Computed values

compound	space group	case	theory	remark	result
monoclinic Na3SbO4	P2/c, monoclinic	at 300 K	DFT-r2SCAN	-	lattice thermal conductivity (a) 3.3 W/(m K); lattice thermal conductivity (b) 2.6 W/(m K); lattice thermal conductivity (c) 4.0 W/(m K)
monoclinic LaY3S6	P21/m, monoclinic	at 600 K	DFT-r2SCAN	-	lattice thermal conductivity 1.8 W/(m K); isotopically pure lattice thermal conductivity 1.8 W/(m K); lattice thermal conductivity in 100 nm grains 1.5 W/(m K); lattice thermal diffusivity 1.1 mm²/s; isochoric heat capacity 1.68 MJ/(m³ K); heat capacity weighted anharmonic linewidth percent of frequency 3.4
BaZn(CO3)F2	P63/m	at 300 K	DFT-r2SCAN	-	lattice thermal conductivity (a) 1.8 W/(m K); lattice thermal conductivity (b) 1.8 W/(m K); lattice thermal conductivity (c) 2.0 W/(m K)
1T-ZrTe2	-	at 600 K	r2SCAN+rVV10	metallic, and in good metals electrons carry most of the heat; by PBEsol + spin-orbit coupling, their part is 13 W/(m K) at 300 K; the lattice part leaves out scattering by electrons, so may be too high	lattice thermal conductivity (a) 4.3 W/(m K); lattice thermal conductivity (b) 4.3 W/(m K); lattice thermal conductivity (c) 0.78 W/(m K)
rhombohedral Lu3ScO6	R-3, rhombohedral	at 300 K	DFT-r2SCAN	-	lattice thermal conductivity (a) 14 W/(m K); lattice thermal conductivity (b) 14 W/(m K); lattice thermal conductivity (c) 12 W/(m K)
cubic CsMnF3	-	at 300 K	r2SCAN+U	-	lattice thermal conductivity 3.0 W/(m K); isotopically pure lattice thermal conductivity 3.0 W/(m K); lattice thermal conductivity in 100 nm grains 2.5 W/(m K); lattice thermal diffusivity 1.3 mm²/s; isochoric heat capacity 2.35 MJ/(m³ K); heat capacity weighted anharmonic linewidth percent of frequency 3.8
α-VO(SO4)	-	at 600 K	r2SCAN+U+rVV10	-	lattice thermal conductivity 6.4 W/(m K); isotopically pure lattice thermal conductivity 6.4 W/(m K); lattice thermal conductivity in 100 nm grains 5.2 W/(m K); lattice thermal diffusivity 2.0 mm²/s; isochoric heat capacity 3.21 MJ/(m³ K); heat capacity weighted anharmonic linewidth percent of frequency 2.3
monoclinic Cu2ZnSiTeSe3	Cm, monoclinic	at 300 K	DFT-r2SCAN	-	lattice thermal conductivity (a) 5.5 W/(m K); lattice thermal conductivity (b) 5.2 W/(m K); lattice thermal conductivity (c) 5.2 W/(m K)
triclinic Ca2WN3	P-1, triclinic	at 600 K	DFT-r2SCAN	-	lattice thermal conductivity (a) 1.5 W/(m K); lattice thermal conductivity (b) 1.9 W/(m K); lattice thermal conductivity (c) 1.7 W/(m K)
triclinic FeV(PO4)2F2	P-1, triclinic	at 600 K	r2SCAN+U	-	lattice thermal conductivity 3.2 W/(m K); isotopically pure lattice thermal conductivity 3.2 W/(m K); lattice thermal conductivity in 100 nm grains 2.8 W/(m K); lattice thermal diffusivity 1.0 mm²/s; isochoric heat capacity 3.12 MJ/(m³ K); heat capacity weighted anharmonic linewidth percent of frequency 4.5
Sr3CaTe4	Cmmm	at 600 K	r2SCAN+rVV10	-	lattice thermal conductivity (a) 3.4 W/(m K); lattice thermal conductivity (b) 3.1 W/(m K); lattice thermal conductivity (c) 3.6 W/(m K)
monoclinic LiErW2O8	P2/c, monoclinic	at 300 K	DFT-r2SCAN	-	lattice thermal conductivity 1.7 W/(m K); isotopically pure lattice thermal conductivity 1.7 W/(m K); lattice thermal conductivity in 100 nm grains 1.5 W/(m K); lattice thermal diffusivity 0.66 mm²/s; isochoric heat capacity 2.57 MJ/(m³ K); heat capacity weighted anharmonic linewidth percent of frequency 4.3
wülfingite (Zn(OH)2)	-	at 300 K	DFT-r2SCAN	-	lattice thermal conductivity 6.0 W/(m K); isotopically pure lattice thermal conductivity 6.1 W/(m K); lattice thermal conductivity in 100 nm grains 3.5 W/(m K); lattice thermal diffusivity 2.7 mm²/s; isochoric heat capacity 2.20 MJ/(m³ K); heat capacity weighted anharmonic linewidth percent of frequency 2.7
orthorhombic ThSe2	Pnma, orthorhombic	at 300 K	r2SCAN+rVV10	-	lattice thermal conductivity (a) 1.8 W/(m K); lattice thermal conductivity (b) 1.5 W/(m K); lattice thermal conductivity (c) 1.6 W/(m K)
cubic CuZnCr4Se8	F-43m, cubic	at 600 K	DFT-r2SCAN	metallic, and in good metals electrons carry most of the heat; the lattice part leaves out scattering by electrons, so may be too high	lattice thermal conductivity 5.0 W/(m K); isotopically pure lattice thermal conductivity 5.1 W/(m K); lattice thermal conductivity in 100 nm grains 3.2 W/(m K); lattice thermal diffusivity 2.5 mm²/s; isochoric heat capacity 1.99 MJ/(m³ K); heat capacity weighted anharmonic linewidth percent of frequency 1.7
1T-TiTe2	P-3m1	at 600 K	r2SCAN+rVV10	metallic, and in good metals electrons carry most of the heat; by r2SCAN, their part is 8.3 W/(m K) at 300 K; the lattice part leaves out scattering by electrons, so may be too high	lattice thermal conductivity (a) 5.6 W/(m K); lattice thermal conductivity (b) 5.6 W/(m K); lattice thermal conductivity (c) 0.90 W/(m K)
NaLuSiO4	Pnma	at 600 K	DFT-r2SCAN	-	lattice thermal conductivity (a) 2.6 W/(m K); lattice thermal conductivity (b) 3.7 W/(m K); lattice thermal conductivity (c) 2.9 W/(m K)
Sc3Te2S2	C2/m	at 600 K	DFT-r2SCAN	metallic, and in good metals electrons carry most of the heat; the lattice part leaves out scattering by electrons, so may be too high	lattice thermal conductivity (a) 2.6 W/(m K); lattice thermal conductivity (b) 3.4 W/(m K); lattice thermal conductivity (c) 2.5 W/(m K)
monoclinic BiSe2	C2/m, monoclinic	at 600 K	r2SCAN+rVV10	-	lattice thermal conductivity 0.97 W/(m K); isotopically pure lattice thermal conductivity 0.97 W/(m K); lattice thermal conductivity in 100 nm grains 0.81 W/(m K); lattice thermal diffusivity 0.69 mm²/s; isochoric heat capacity 1.40 MJ/(m³ K); heat capacity weighted anharmonic linewidth percent of frequency 7.1
Si	C2/m	at 600 K	DFT-r2SCAN	-	lattice thermal conductivity (a) 20 W/(m K); lattice thermal conductivity (b) 36 W/(m K); lattice thermal conductivity (c) 25 W/(m K)
monoclinic GaSbO4	P21/c, monoclinic	at 600 K	DFT-r2SCAN	-	lattice thermal conductivity 9.1 W/(m K); isotopically pure lattice thermal conductivity 9.1 W/(m K); lattice thermal conductivity in 100 nm grains 6.9 W/(m K); lattice thermal diffusivity 2.6 mm²/s; isochoric heat capacity 3.48 MJ/(m³ K); heat capacity weighted anharmonic linewidth percent of frequency 2.6
rhombohedral Co2FeGeO6	R3, rhombohedral	at 300 K	r2SCAN+U	-	lattice thermal conductivity (a) 17 W/(m K); lattice thermal conductivity (b) 17 W/(m K); lattice thermal conductivity (c) 14 W/(m K)
tetragonal CuAl3P2Se2	P-4m2, tetragonal	at 600 K	DFT-r2SCAN	-	lattice thermal conductivity (a) 5.0 W/(m K); lattice thermal conductivity (b) 5.0 W/(m K); lattice thermal conductivity (c) 2.1 W/(m K)
rhombohedral TlDyS2	R-3m, rhombohedral	at 300 K	r2SCAN+rVV10	-	lattice thermal conductivity (a) 2.4 W/(m K); lattice thermal conductivity (b) 2.4 W/(m K); lattice thermal conductivity (c) 1.4 W/(m K)
Zn4InGaO7	P63/mmc	at 600 K	DFT-r2SCAN	-	lattice thermal conductivity 9.9 W/(m K); isotopically pure lattice thermal conductivity 10 W/(m K); lattice thermal conductivity in 100 nm grains 6.8 W/(m K); lattice thermal diffusivity 3.0 mm²/s; isochoric heat capacity 3.30 MJ/(m³ K); heat capacity weighted anharmonic linewidth percent of frequency 2.8
rhombohedral ScI3	R-3, rhombohedral	at 300 K	r2SCAN+rVV10	-	lattice thermal conductivity 1.2 W/(m K); isotopically pure lattice thermal conductivity 1.2 W/(m K); lattice thermal conductivity in 100 nm grains 0.99 W/(m K); lattice thermal diffusivity 1.2 mm²/s; isochoric heat capacity 1.06 MJ/(m³ K); heat capacity weighted anharmonic linewidth percent of frequency 2.1
Fe2(SeO3)3	P63/m	at 600 K	r2SCAN+U	-	lattice thermal conductivity 1.6 W/(m K); isotopically pure lattice thermal conductivity 1.6 W/(m K); lattice thermal conductivity in 100 nm grains 1.4 W/(m K); lattice thermal diffusivity 0.62 mm²/s; isochoric heat capacity 2.65 MJ/(m³ K); heat capacity weighted anharmonic linewidth percent of frequency 6.9
tetragonal CsGa3	I-4m2, tetragonal	at 300 K	DFT-r2SCAN	-	lattice thermal conductivity 1.6 W/(m K); isotopically pure lattice thermal conductivity 1.6 W/(m K); lattice thermal conductivity in 100 nm grains 1.1 W/(m K); lattice thermal diffusivity 1.0 mm²/s; isochoric heat capacity 1.54 MJ/(m³ K); heat capacity weighted anharmonic linewidth percent of frequency 2.0
orthorhombic Sc4BCl6	Pbam, orthorhombic	at 300 K	DFT-r2SCAN	metallic, and in good metals electrons carry most of the heat; the lattice part leaves out scattering by electrons, so may be too high	lattice thermal conductivity 4.6 W/(m K); isotopically pure lattice thermal conductivity 4.8 W/(m K); lattice thermal conductivity in 100 nm grains 3.3 W/(m K); lattice thermal diffusivity 3.0 mm²/s; isochoric heat capacity 1.55 MJ/(m³ K); heat capacity weighted anharmonic linewidth percent of frequency 1.1
rhombohedral Li4TaNb3O12	R3, rhombohedral	at 600 K	DFT-r2SCAN	-	lattice thermal conductivity (a) 2.2 W/(m K); lattice thermal conductivity (b) 2.2 W/(m K); lattice thermal conductivity (c) 2.3 W/(m K)
monoclinic Ba2HOAt	C2/m, monoclinic	at 600 K	r2SCAN+rVV10	-	lattice thermal conductivity 0.72 W/(m K); isotopically pure lattice thermal conductivity 0.72 W/(m K); lattice thermal conductivity in 100 nm grains 0.65 W/(m K); lattice thermal diffusivity 0.54 mm²/s; isochoric heat capacity 1.34 MJ/(m³ K); heat capacity weighted anharmonic linewidth percent of frequency 6.1
BaSn2O3	C2	at 300 K	DFT-r2SCAN	-	lattice thermal conductivity 1.2 W/(m K); isotopically pure lattice thermal conductivity 1.2 W/(m K); lattice thermal conductivity in 100 nm grains 0.96 W/(m K); lattice thermal diffusivity 0.74 mm²/s; isochoric heat capacity 1.67 MJ/(m³ K); heat capacity weighted anharmonic linewidth percent of frequency 3.4